{"formula": "amorphous 1:3:2 indium-gallium-zinc oxide", "case": "O atom (bonded to 3 Ga; 3.04 Å from the defect) at an O vacancy (charge 0; the missing O was bonded to 2 Ga and 1 Zn; nearest metals Ga at 1.5 Å, Ga at 1.5 Å, Zn at 2.0 Å, Ga at 2.9 Å and Zn at 3.5 Å)", "xc": "LAK on r2SCAN geometries", "remark": "such values missed their lab check; a learned potential made the glass", "¹⁷O QCC (C_Q) [MHz]": 5.46}
{"formula": "carbon at an interstitial site near the interface of nitrided SiO₂ with the polar basal faces of 4H-SiC", "case": "5.9 Å into the 4H-SiC from interface 1, the Si face, (0001), of 4H-SiC against nitrided SiO2, bonded to 1 C + 2 Si at charge +2, bonded to 1 C + 3 Si at charge -2, Fermi level at the VBM of 4H-SiC, against graphite", "xc": "r2SCAN", "remark": "one site in one model; its rebonding leaves an atom further out short of a bond; not checked against measurements", "E^f (q = -1) [eV]": 8.50, "E^f (q = -2) [eV]": 10.65}
{"formula": "Mo(acac)3 adsorbed on Mo(110) precovered with 1.1 acac per nm²", "case": "1.75 nm² cell, acac: acetylacetonate", "xc": "rev-vdW-DF2", "remark": "the layer rearranges into a higher form than its reference, and a lower one may exist; the search may have missed a lower arrangement of the layer", "shortest bond from adsorbate Mo to surface Mo [angstrom]": 2.61, "shortest C–Mo bond length between adsorbate and surface [angstrom]": 2.25, "shortest H–Mo bond length between adsorbate and surface [angstrom]": 2.09, "shortest O–Mo bond length between adsorbate and surface [angstrom]": 2.11, "r_max(C–C), adsorbate-internal bonds [angstrom]": 1.52, "largest Mo-O bond length inside the adsorbate [angstrom]": 2.15}
{"formula": "a-InZnO (In:Zn = 2:1)", "case": "O atom (bonded to 1 In and 2 Zn; 3.84 Å from the defect) at interstitial H (charge +1; as a hydroxyl; nearest metals In at 2.6 Å, In at 2.7 Å, In at 3.0 Å, In at 3.1 Å and In at 3.1 Å)", "xc": "HSE06 on r2SCAN geometries", "remark": "such values missed their lab check; a learned potential made the glass; includes a lasting rearrangement of the glass", "¹⁷O QCC (C_Q) [MHz]": 1.89}
{"formula": "SiCl₄ adsorbed on the Ru/Si-terminated (110) facet of RuSi with CsCl-type structure at an F precoverage of 12.3 per nm²", "case": "A = 0.97 nm²", "xc": "optB88-vdW//rev-vdW-DF2", "remark": "the same calculation in rev-vdW-DF2 missed its lab check on clean surfaces; the surface itself rearranges; the layer rearranges into a lower form than its reference; an adsorbed state may be short-lived; the layer has a lower arrangement that the search missed; may include a further rebuilding of the surface", "adsorption energy E_ads (negative = bound) [eV]": -0.50, "ΔΔE_ads vs. clean surface (positive = weaker binding) [eV]": 0.00}
{"formula": "scission of surface-bound Rh(CH₂CHCH₂)(CO)₂ into surface-bound Rh(CH₂CHCH₂)(CO) and CO on Rh(211) predosed with H to 11.2 atoms/nm²", "case": "A = 1.07 nm²", "xc": "rev-vdW-DF2", "remark": "this method missed its lab check on clean surfaces' barriers; it binds differently on the clean surface", "TS energy shift, covered minus clean surface, gas-referenced [eV]": 1.06}
{"formula": "single Ag adatom on hydroxylated α-Al₂O₃(0001), with 15.3 bridging OH per nm²", "xc": "transition-state theory on rev-vdW-DF2 with r2SCAN+rVV10's prefactor", "remark": "the same calculation in r2SCAN+rVV10 missed its lab check on barriers", "hop frequency per pathway in the easiest direction at 25 °C [s⁻¹]": 2.5e+08, "hop frequency per pathway in the easiest direction at 100 °C [s⁻¹]": 1.2e+09, "hop frequency per pathway in the easiest direction at 250 °C [s⁻¹]": 7.6e+09, "hop frequency per pathway in the easiest direction at 400 °C [s⁻¹]": 2.1e+10}
{"formula": "V atom inserted into amorphous Ru₅₀Zr₅₀", "case": "inserted into the largest voids, then relaxed, average over sites", "xc": "r2SCAN", "remark": "not checked against measurements; a learned potential made the glass", "heat of solution relative to bulk V [eV]": 0.19}
{"formula": "antipolar orthorhombic (Pbca) ZrO2 with Sr on 3.12% of the cation sites and Nb on 6.25% of the cation sites", "case": "stress-free, one quasi-random Zr29Nb2SrO64 cell", "xc": "HSE06 on r2SCAN+rVV10 geometries", "remark": "not checked against measurements", "calculated E_gap (counting any defect levels) [eV]": 4.6}
{"formula": "amorphous Ga-Zn oxide (Ga:Zn = 5:1)", "case": "Ga atom (bonded to 4 O at 1.81 to 1.88 Å) (the highest in coupling of 4 such), defect-free, quenched sample 6", "xc": "LAK on r2SCAN geometries", "remark": "such values missed their lab check; a learned potential made the glass", "⁷¹Ga C_Q [MHz]": 24.3}
{"formula": "Nb₂N", "sg": "#162", "case": "Clᵢ migration, Cl on the N site with that atom kicked out in the ground state, along the fastest diffusion direction, in the (001) plane", "xc": "RPBE + harmonic transition-state theory on rescaled r2SCAN geometries and vibrations", "remark": "not checked against measurements; the lowest interstitial has a host atom off its site, which may take a high barrier to reach; in the undisturbed crystal it would dissolve less, bind to vacancies more strongly and perhaps move faster; the small cell strains the saddle, raising its energy; most of the impurity would be trapped at vacancies, so a measured diffusivity would be lower; reaching this path from the most stable site may cost more", "log₁₀ D (D in m²/s) at 100 °C": -20.6, "log₁₀ D (D in m²/s) at 400 °C": -14.7, "log₁₀ D (D in m²/s) at 800 °C": -11.9, "diffusion activation energy Q (from the slope of the Arrhenius plot at 400 °C) [eV]": 0.98, "log₁₀ of the diffusivity prefactor in m²/s at 400 °C": -7.3}
{"formula": "B diffusion along the Σ11 (113)[1-10] symmetric tilt grain boundary in bcc W", "xc": "PBEsol", "remark": "the same calculation in r2SCAN missed its lab check", "substitutional boron energy relative to the most stable boron state there [eV]": 1.96, "relative energy of interstitial B, referenced to the most stable B state there [eV]": 0.00}
{"formula": "NH₂/OH/NH-terminated a-Si₂N₂O (1.7, 3.4 and 3.4 groups/nm², respectively)", "case": "etch step (*N)(*O)2Si(OH) + H2O(g) → (*O)2Si(OH)2 + *NH (H2O breaking the Si-N back bond, with a neighbouring group of the surface as the proton's relay), surface Si with pre-reaction bonds to O of 1.62, 1.63 and 1.63 Å and to N of 1.71 Å, of which the 1.71 Å one breaks, lateral cell area 1.18 nm²", "xc": "r2SCAN+rVV10", "remark": "its edge-sharing tetrahedra may be unusually reactive; one patch of a glass that a learned potential made; one site of one small amorphous model; the surface is metastable, as it has a lower form", "length of the newly formed Si–O bond in the product [angstrom]": 1.63, "length of the newly formed O–H bond in the product [angstrom]": 0.97, "length of the newly formed N–H bond in the product [angstrom]": 1.00}
{"formula": "clean (001) surface of germanium with 2×1 periodicity", "case": "reaction B2H6(g) → BH3* + BH3* (dissociative adsorption; the two halves go to neighbouring atoms of two dimers in one row) at whichever two nearby dimer atoms give the lowest path (bare Ge and bare Ge), surface supercell of 2.56 nm²", "xc": "rev-vdW-DF2//r2SCAN+rVV10", "remark": "not checked against measurements", "reactant adsorption energy (negative if bound) [eV]": -0.30, "ΔE_rxn from the separated reactants to the product [eV]": 0.09, "reaction energy relative to the separated reactants, product at the best site found [eV]": -0.14}
{"formula": "Ta₄N₃", "sg": "#139", "case": "Pdᵢ migration, vacancy-ordered rock-salt structure", "xc": "r2SCAN", "remark": "not checked against measurements; the ideal crystal is unstable in this method", "migration energy in the (001) plane [eV]": 4.13, "upper bound on the barrier to 3D long-range migration, Em [eV]": 4.53, "transition-state solution energy of Pd, highest saddle, vs. elemental bulk Pd [eV]": 8.96}
{"formula": "reaction Cu(Me-amd)* → Cu* + Me-amd* on Al-terminated θ-CuAl2(001) precovered with 6.8 CH3 per nm²", "case": "1.46 nm² cell, Me-amd: N,N'-dimethylacetamidinate", "xc": "harmonic transition-state theory on optB88-vdW//rev-vdW-DF2", "remark": "the same calculation in rev-vdW-DF2 missed its lab check on clean surfaces' barriers; the surface itself rearranges; the layer rearranges into a higher form than its reference, and a lower one may exist; the saddle has no imaginary mode on a rigid slab; may be too fast, as any rise to the separated fragments isn't counted", "log10 of the forward rate constant in s⁻¹ at 200 °C": 10.6, "log10 of the forward rate constant in s⁻¹ at 300 °C": 10.8, "log10 of the forward rate constant in s⁻¹ at 400 °C": 11.0}
{"formula": "B1-MgO/B1-ZnO (110) superlattice", "case": "P4/mmm phase, stress-free 1/1 cation-layer sequence, a ≤ b along the pseudocubic axes", "xc": "r2SCAN+rVV10", "remark": "not checked against measurements; from finite fields, so perhaps 2-3% low", "ε∞ along a": 3.75, "high-frequency relative permittivity ε∞ in the b direction": 3.75, "high-frequency relative permittivity parallel to the c axis": 3.80}
{"formula": "a-GaZnO (Ga:Zn = 1:2)", "case": "O atom (bonded to 1 Ga and 3 Zn; 2.46 Å from the defect) at an O vacancy (charge 0; the missing O was bonded to 1 Ga and 2 Zn; nearest metals Ga at 1.5 Å, Zn at 1.5 Å, Zn at 1.9 Å, Ga at 3.0 Å and Zn at 3.3 Å)", "xc": "r2SCAN", "remark": "such values missed their lab check; a learned potential made the glass", "¹⁷O QCC (C_Q) [MHz]": -2.98, "quadrupolar asymmetry parameter ηQ": 0.64}
{"formula": "α-cristobalite SiO₂(101) slab with 4.9 single Si–OH groups per square nanometer of surface", "case": "reaction O-SiHCl2* + H2 → O-SiH2Cl* + HCl (co-reactant's ligand exchange; following O-H* + SiHCl3 → O-SiHCl2* + HCl; the grafted Si is bonded to one O of the surface), simulation cell of area 1.63 nm²", "xc": "HSE06-D3(BJ)//r2SCAN+rVV10", "remark": "r2SCAN+rVV10 missed its lab check on barriers", "intrinsic activation energy (adsorbed state to transition state) [eV]": 2.05, "ΔETS (vs. separated reactants) [eV]": 1.97, "reverse barrier from the adsorbed products [eV]": 1.20}
{"formula": "amorphous 2:1:3 indium-gallium-zinc oxide", "case": "In atom (with a share of the trapped electrons; neighbours O at 2.11, 2.19, 2.26 and 2.57 Å; nearest metal Zn at 2.57 Å; 1.8 Å from the defect) at an O vacancy holding one H (charge -1; as H on metal; the missing O was bonded to 1 In and 2 Zn; nearest metals Zn at 1.2 Å, In at 1.8 Å, Zn at 2.0 Å, Zn at 3.2 Å and Zn at 3.3 Å)", "xc": "r2SCAN", "remark": "not checked against measurements; a learned potential made the glass; it may ionize in a larger cell; metals trap two of the electrons, and in HSE06 such forms are almost never as stable as charge +1; without the cell's charged background, about 0.2 eV higher per unit of positive charge; with the core hole its sign may differ", "In 1s binding energy shift in the initial-state approximation, relative to the In mean in the pristine film [eV]": -0.06, "initial-state contribution to the In 1s binding energy shift, referenced to the same atom with no defect present [eV]": 0.19}
{"formula": "the transition state in the aqueous oxidation of the Ge-Si bond of GeH3-SiH3 (a cluster model of SiGe) by peracetic acid with HF", "case": "3 further explicit waters, etchant at 1 mol/L, its parts already together, one-step oxidation; at this point: Ge-O forms, Si-O forms, Ge-Si breaks, O-O breaks and H transfer", "xc": "ωB97M-V/SMD//B3LYP-D4", "WBI(Ge–Si_leaving)": 0.75, "IAO partial charge of the central Ge [e]": 0.18, "IAO charge on the leaving Si [e]": 0.64, "WBI of the forming Ge–O bond": 0.15}
{"formula": "β-Si3N4(0001) with 6.0 NH2 and 6.0 NH per nm²", "case": "band of the Si-N stretch of NH2 bonded to Si (3 modes per cell) at the reacting site before the step N-H* + Hf(OMe)4 → N-Hf(OMe)3* + MeOH, 1.5 nm² cell", "xc": "r2SCAN+rVV10", "remark": "such values missed their lab check in r2SCAN+rVV10", "harmonic band position averaged over modes with intensities as weights [cm⁻¹]": 835, "harmonic wavenumber ν̃ of the deuterated analogue (D instead of H) [cm⁻¹]": 792}
{"formula": "GaAs", "case": "iron interstitial defect, charge +1, spin 3/2, about C3v symmetry, nucleus: As with 4 Ga at 2.47 to 2.53 Å and 1 Fe at 2.78 Å, 2.78 Å from the atom with the most spin, mean of 3 alike", "xc": "r2SCAN on HSE06 geometries", "remark": "the isotropic part lacks core polarization; in a test radical the isotropic part was over 25% off the all-electron value", "⁷⁵As isotropic hfcc [MHz]": 32.3, "⁷⁵As anisotropic hyperfine constant b (A∥ = a + 2b) [MHz]": 1.87}
{"formula": "GaN", "case": "cadmium atom occupying a gallium lattice site adjacent to an aluminum atom occupying a gallium lattice site, charge 0, spin 1/2, about Cs symmetry, nucleus: N with 3 Ga at 1.90 to 1.92 Å and 1 Cd at 2.14 Å, 3.55 Å from the atom with the most spin, mean of 2 alike", "xc": "HSE06", "atomic p spin population ρp (PAW sphere) [electrons]": 0.038}
{"formula": "gas-phase dissociative electron attachment e⁻ + Y(OH)(OiPr)2 → Y(OH)(OiPr) + OiPr⁻", "xc": "PBE0-D3(BJ)//ωB97X-D3(BJ)", "remark": "not checked against measurements", "thermodynamic threshold energy at 0 K [eV]": 2.96}
{"formula": "Ti substituting for Al at the coincidence interface of Al-terminated θ-CuAl2(001) with two sheets of graphene", "case": "one solute atom per 1.08 nm², matched at 3:20 surface cells, rotated by 15°, graphene strained by 3.5% and -0.4%", "xc": "RPBE+D4", "remark": "not checked against measurements; an idealized interface, with no sites tried inside the graphene; its dispersion energy is unsure; its electronic state is unsure", "E_seg at the most stable segregation site, relative to a substitutional site in bulk CuAl₂ (negative if bound) [eV]": 0.05}
{"formula": "GaSb", "sg": "#216", "case": "B_Ga at the Sb core of the 30° Shockley partial dislocation, Burgers vector 1/6⟨112⟩, line along ⟨110⟩, glide plane (111), core structure: glide set, with its core atoms paired along the line, one defect per 17.3 Å of line", "xc": "r2SCAN", "remark": "this method missed its lab check in Si", "dislocation binding energy of the defect with charge 0, positive if attractive [eV]": 0.25}
{"formula": "Fe on Ga's site with added H near the interface of Si3N4 on the polar faces of GaN", "case": "3.2 Å deep in GaN, interface 1, Ga-face (0001) GaN/Si₃N₄", "xc": "HSE06", "remark": "one site in one model; its depth differs with its charge", "total spin moment in charge state -1 [μ_B]": 3, "highest Hirshfeld atomic spin density, on Fe, q = -1 [μ_B]": 3.18}
{"formula": "individual Mg atom on the (100) surface of Cu", "case": "adsorbed without reacting with the surface", "xc": "RPBE", "remark": "the same calculation in r2SCAN+rVV10 missed its lab check", "binding energy relative to the free atom (positive = bound) [eV]": 1.34}
{"formula": "heavily bismuth-doped ZnO (P63mc, 6.25% of the zinc replaced, 2.6×10²¹ dopant atoms/cm³)", "case": "periodic neutral impurities, r2SCAN lattice of the undoped host, spin-orbit coupling neglected", "xc": "TASK on r2SCAN geometries", "remark": "the same calculation in HSE06 missed its lab check", "Burstein–Moss shift ΔEBM (undoped host, rigid bands, same electron concentration) [eV]": 1.948, "rigid-band electron optical effective mass of the undoped host at equal carrier density [m_e]": 0.559, "unscreened intraband plasma energy ħω_p of the dopant-free host with the Fermi level rigidly shifted to the same electron density [eV]": 2.55}
{"formula": "amorphous 3:1:1 indium-gallium-zinc oxide", "case": "O atom (bonded to 2 In and 1 Zn; 2.88 Å from the defect) at interstitial H (charge -1; as H on metal; nearest metals Zn at 1.6 Å, In at 1.9 Å, In at 2.3 Å, Zn at 3.0 Å and Zn at 3.5 Å)", "xc": "r2SCAN", "remark": "not checked against measurements; a learned potential made the glass; usually not the lowest form at this charge; without the cell's charged background, about 0.2 eV higher per unit of positive charge; with the core hole its sign may differ", "O 1s binding energy shift in the initial-state approximation, relative to the O mean in the pristine film [eV]": -0.30, "initial-state contribution to the O 1s binding energy shift, referenced to the same atom with no defect present [eV]": -0.18}
{"formula": "Si₀.₅Ge₀.₅(100)-(2×1):Cl (one Cl per dimer atom)", "case": "etch step (*Ge)2SiCl2 → the surface without it + SiCl2(g) (SiCl2 leaving; once the site has reacted with 1 HCl), at the Si that starts bonded to Cl at 2.05, Cl at 2.07, Ge at 2.40 and Ge at 2.41 Å, whose 2.41 Å bond breaks, whose 2.40 Å bond breaks, 1.22 nm² cell", "xc": "transition-state theory on HSE06-D3(BJ)//r2SCAN+rVV10", "remark": "r2SCAN+rVV10 missed its lab check on barriers; includes the strain of a crowded layer; one random arrangement of the alloy; the products lie above the transition state; the saddle may be that of another motion", "decadic logarithm of the rate coefficient in s⁻¹ for passage over the barrier at 25 °C": -18.7, "decadic logarithm of the rate coefficient in s⁻¹ for passage over the barrier at 250 °C": -4.7, "decadic logarithm of the rate coefficient in s⁻¹ for passage over the barrier at 600 °C": 2.8}